First-principles data

formula, symmetry, system, theory, remark, result
the gas-phase dissociative ionization e⁻ + Ni(C2H4)(CO)2 → Ni(CO)2⁺ + C2H4 + 2 e⁻, -, -, B2GP-PLYP-D3(BJ)//ωB97X-D3(BJ), not checked against measurements; the double hybrid and the other functionals disagree, thermochemical threshold energy at 0 K 10.55 eV
gaseous SiHCl, -, name: chlorosilylene, r²SCAN-D4//ωB97X-D3(BJ), this method's mean absolute error is over its lab check's limit, vertical ionization energy 9.21 eV; adiabatic electron affinity 1.37 eV
clean Ru(0001), -, "surface Ru atom (bonded to 9 Ru, and to N of the adsorbate; 0.1 Å above the adsorbate-free surface's top heavy atom) beside intact adsorbed NF3, areal coverage of 0.99 per square nanometer", RPBE ΔSCF on r²SCAN+rVV10 geometries, "its lab check passed, but had no case like this; at best metastable, as a reacted form is lower", "core-level Ru 3d5/2 binding energy (from the Fermi level, calibrated to one measured line) 279.81 eV; core-level Ru 3d5/2 binding-energy shift (relative to the substrate's own line) -0.18 eV"
Co(CH3CH(CH2)NC(CH3)NCH(CH3)CH3)(iPr-amd) adsorbed on Co/Si-terminated CoSi(100), -, "iPr-amd: N,N'-diisopropylacetamidinate", rev-vdW-DF2, -, net Bader charge on the adsorbate -1.64 e; work function change on adsorption (one adsorbate per 1.56 nm²) -1.47 eV; highest harmonic wavenumber of the adsorbate 3068 cm-1
amorphous In-Ga-Zn oxide (In:Ga:Zn = 1:1:2), -, "random O atom, defect-free", r²SCAN with half a core hole, such values missed their lab check; a learned potential made the glass, "onset of the O K-edge absorption (where the cross-section reaches 0.25 Mb, with 1 eV broadening, calibrated to ZnO's measured peak, mean over 32 sites) 532.03 eV; onset of the O K-edge absorption (where the cross-section reaches 0.25 Mb, with 1 eV broadening, calibrated to ZnO's measured peak, lowest of 32 sites) 531.17 eV; onset of the O K-edge absorption (where the cross-section reaches 0.25 Mb, with 1 eV broadening, calibrated to ZnO's measured peak, highest of 32 sites) 532.82 eV; scatter (1σ) of the onset of the O K-edge absorption (over 32 sites) 0.43 eV; onset of the O K-edge absorption (where the cross-section reaches 0.25 Mb, with 1 eV broadening, calibrated to ZnO's measured peak, mean over the 3 sites where it's bonded to 2 Ga and 1 Zn) 532.67 eV; onset of the O K-edge absorption (where the cross-section reaches 0.25 Mb, with 1 eV broadening, calibrated to ZnO's measured peak, mean over the 4 sites where it's bonded to 1 Ga and 2 Zn) 532.32 eV"
α-cristobalite SiO2(101) with 4.9 single silanols per nm², -, "V atom (in Cl2OV; bonded to O and 2 Cl, and to O of the surface) of the adsorbed product of the step O-H* + VOCl3 → O-VOCl2* + HCl, coverage 0.61 per nm²", r²SCAN+rVV10, the product may have lower forms, bond length V-O 1.57 Å; shortest bond length V-Cl 2.14 Å; longest bond length V-Cl 2.16 Å; bond length V-O (to the surface) 1.73 Å; height above the adsorbate-free surface's top heavy atom 1.6 Å
PtAl, #198, "Pt lattice sites left vacant at random, defect-to-lattice-site ratio 6.2:100, corresponding to 12% of the platinum positions", r²SCAN on PBEsol geometries, -, density of states at the Fermi level 0.22 states/(eV atom)
"SnO2:Cl (P42/mnm, 1.56% of O sites, [Cl] = 8.6×10²⁰ cm⁻³)", -, "periodically arranged neutral dopants, cell fixed to the undoped r2SCAN one, site point group mm2, spin-orbit interaction omitted", HSE06 on r²SCAN geometries, "not checked against measurements; another form is close in energy, and other methods may prefer it", number of free electrons per dopant 1